Computed values

1T-hafnium diselenide (P-3m1, #164), 2D sheet, 2L / LDA / ionization potential 5.63 eV